Hg3S2Te (C2, #5) (P1 ordered phase, 13% dissimilar pairs) was studied in MACE-MPA-0+D3(BJ) (machine-learned potential), where its enthalpy of formation equals -0.16 eV per atom.